Simulation summary

According to GGA-PBEsol, a (11-20)-oriented surface of magnesium cadmium zinc oxide (Mg2CdZnO4) (P3m1) (slab thickness = 5.0 Å) has a computed direct band gap of 1.732 eV. At the SOGGA level, a (010)-oriented surface of scandium bismuth selenide (ScBi3Se6) (P21/m) (slab thickness = 8.0 Å) shows a computed direct band gap of 0.966 eV. At the HSE06+D3 level, an isolated sheet of hafnium sulfide (HfS2) (R-3m) (number of layers: 3) shows a computed direct band gap of 2.886 eV. According to HSE12s, Sr6SeTe5(010) surface (C2/m) (slab thickness = 13.9 Å) has a computed direct band gap of 2.327 eV. At the HISS level, sodium lithium oxide (NaLiO2) (P63/mmc) shows a computed direct band gap of 4.888 eV. According to HSE06@PBE, SnGe4Te5(010) surface (Cm) (slab thickness = 6.3 Å) has a computed direct band gap of 0.749 eV. According to HSE, the (110) surface of RbK2H2F (I4/mmm) (8.4 Å film) has a computed direct band gap of 3.773 eV. At the HSEsol level, a (11-20)-oriented surface of strontium tin sulfide (SrSnS3) (R-3) (slab thickness = 13.6 Å) shows a computed direct band gap of 2.189 eV. According to rMS-RPBEl, a (101)-oriented surface of rubidium mercury tin iodide (Rb2Hg2SnI4) (I4/mmm) (slab thickness = 18.8 Å) has a computed direct band gap of 0.648 eV. At the HSE level, intermetallic Cs2Rb2HgBi2(11-20) surface (R-3m) (slab thickness = 12.7 Å) shows a computed direct band gap of 0.821 eV. According to rVV10, TlHCl2 (P21/m) has a computed direct band gap of 3.280 eV. At the optPBE-vdW level, a (100)-oriented surface of copper indium aluminum telluride (Cu2InAlTe4) (I-42m) (slab thickness = 9.1 Å) shows a computed direct band gap of 0.724 eV. According to N12-SX, Pb4SnSSe4(100) surface (I4/m) (slab thickness = 14.3 Å) has a computed direct band gap of 0.911 eV. At the DFT-LDA level, a (100)-oriented surface of barite (BaSO4) (slab thickness = 8.8 Å) shows a computed direct band gap of 4.835 eV. According to sX-LDA, a (100)-oriented film of Ba2OHI (thickness: approx. 12 Å, indexing: ordered cell, substitution: Sr for outermost Ba) has a computed direct band gap of 3.891 eV. At the r2SCAN+D3(BJ) level, Sn2SSe3 (P-1) shows a computed direct band gap of 0.833 eV. According to HSE, a sheet of GeBi2Se4 (R3m) (1 layer) has a computed direct band gap of 0.788 eV. At the HSE12+SOC level, Mg2Zn3S4Te (R3m) shows a computed direct band gap of 1.115 eV. According to HSE06+D3, an isolated sheet of Sb2SSeTe (Cm) (number of layers: 2) has a computed direct band gap of 0.662 eV. According to TASK, the (101) surface of LaAgOSe (P4/nmm) (11.2 Å film) has a computed direct band gap of 2.140 eV. According to DFT-LDA, the (100) surface of In3Ga2As5 (C2) (9.4 Å film) (remark: doubtful: the cells may differ in a second way, such as a distortion that only some of them made, so their differences needn't come from the stated change) has a computed direct band gap of 0.929 eV. At the HSE level, SrAsH(110) surface (P21/m) (slab thickness = 12.6 Å) shows a computed direct band gap of 1.498 eV. At the r²SCAN level, a (11-20)-oriented surface of barium zinc silicide (BaZnSi) (P63/mmc) (slab thickness = 4.3 Å) shows a computed direct band gap of 0.711 eV. At the HSE level, Ag2SnSSe2(010) surface (Cmc21) (slab thickness = 7.2 Å) shows a computed direct band gap of 1.699 eV.